{"compound": "beryllium at the Σ3 (111)[1-10] symmetric tilt grain boundary in fcc copper", "system": "A = 0.66 nm² per solute", "method": "r²SCAN", "remark": "not checked against measurements", "segregation energy to the free surface, referenced to a substitutional solute in bulk Cu, without solute migration to another surface site after cleavage (negative favours segregation) [eV]": 0.10}